First-principles data

r2SCAN+rVV10 predicts that indium sulphide (In₂S₃) (C2/m) has a computed band gap E_g of 1.02 eV. Experimentally, In2S3 (β, I41/amd) has a band gap of 2.1 eV (indirect).

r2SCAN+rVV10 with HSE06 band edges predicts that interstitial Cd in CdZnSe2 (Pmn21) (remark: further charges may be stable) has a no. of unpaired e⁻ (charge +2) of 0.00, a no. of unpaired e⁻ (charge +1) of 1 and a no. of unpaired e⁻ (charge 0) of 0.00.

r2SCAN+U predicts that the (11-23) surface of BiCr3(BO3)4 (R32) (ending in O (out of BO) over half a plane of B, Bi, half a plane of O, O, O (out of 3 O), half a plane of Cr, BO, 2 O, half a plane of O and Cr and, on the other side, ending in half a plane of O over half a plane of Cr, B, 2 O (out of 3 O), half a plane of O, O, half a plane of B, Cr, 2 O, 2 O, B (out of BO) and 2 Cr) has an averaged surface energy E_surf of 1.23 J m⁻², an E − E_VBM of occupied surface states of 0.40 eV, a lowest empty surface level below the bottom of the conduction band of 1.19 eV and a mean direction-averaged surface stress (tensile positive) of 1.0 N/m.

r2SCAN with HSE06 band edges gives a Mg_Y center in YSc₃O₆ (yttrium scandium oxide) (P2₁/m) a no. of unpaired e⁻ (charge +1) of 0.00, a no. of unpaired e⁻ (charge 0) of 1 and a no. of unpaired e⁻ (charge -1) of 0.00.

r2SCAN with HSE06 band edges predicts that a Ge_P center in MgP₂ (magnesium phosphide) (P4₃2₁2) (on the 8b lattice site at 0.2, 0.72, 0.44) has a luminescence band width at 300 K for capture of a hole by the defect with charge -1 of 0.27 eV.

hybrid DFT (HSE06) gives the Fᵢ-S_O associate in baddeleyite-type hafnium dioxide (remark: S_O–F_i(+6) can rearrange into a lower defect; S_O–F_i(+6) may not be converged; S_O–F_i can rearrange into a lower defect) a defect magnetic moment μ in the q = +6 state of 1 Bohr magnetons.

r2SCAN+rVV10 predicts that the (10-1) surface of BaAuSbTe3 (P21/m) (ending in Ba over Te) has an isotropic surface stress f (tensile positive) of -0.2 N/m.

DFT (r2SCAN) gives the (001) surface of CaFe₂P₂ (calcium iron phosphide) (I4/mmm) (terminated by half a layer of Ca, with P beneath) a Ca surface-atom displacement along the outward normal, referenced to the slab center of -0.41 Å.

hybrid DFT (HSE06) predicts that the F_O-B_Si associate in alpha-quartz silicon dioxide (P3₂21) (remark: B_Si–F_O(-2) has rearranged away from the named sites) has a trap level E_t − E_v (0/-2) of 7.24 eV and a trap depth E_c − E_t (0/-2) of 0.54 eV.

r2SCAN with HSE06 band edges predicts that interstitial O in Na2Ta4O11 (R-3c) (remark: further charges may be stable) has a no. of unpaired e⁻ (charge +3) of 1, a no. of unpaired e⁻ (charge +2) of 0.00, a no. of unpaired e⁻ (charge +1) of 1, a no. of unpaired e⁻ (charge 0) of 0.00 and a no. of unpaired e⁻ (charge -2) of 0.00.

DFT (r2SCAN) predicts that the C_O-Al_In associate in c-indium sesquioxide (remark: Al_In–C_O(+6) may not be converged; C_O(+6) may not be converged) has a pair binding energy (positive if bound) for (Al_In-C_O)⁺⁶ formed from Al_In⁰ + C_O⁺⁶ of 1.30 eV.

DFT (r2SCAN) gives the (10-1) surface of Y2PdAu (P21/m) (ending in Pd over Y) an isotropic surface stress f (tensile positive) of 0.0 N/m.

r2SCAN with HSE06 band edges predicts that Mg on Sm's site in SmBO3 (P-1) (site 2i at 0.06 0.35 0.27, in the growth that favours it most) (remark: further charges may be stable) has a defect formation energy of the 0 charge state for E_F at the valence band edge of 1.95 eV and a defect formation energy of the -1 charge state for E_F at the valence band edge of 3.56 eV.

DFT (r2SCAN) predicts that a neutral F vacancy in Mg3NF3 (Pm-3m) (F-rich) has an E_form of 6.93 eV.

r2SCAN with HSE06 band edges gives a F_S center in orthorhombic AIS (4a (0.09, 0.13, 0.38), allowed μ_i giving the lowest defect ΔH_f) (remark: further charges may be stable) a defect formation energy E^f for a mid-gap Fermi level of 0.74 eV.

hybrid DFT (HSE06) gives the (011̄2) surface of Ba₃SrBiO₆ (barium strontium bismuth oxide) (R3̄) (terminated by half a layer of Ba₂Sr₂, with O beneath, from the bulk band edges) an ionisation energy of 2.28 eV.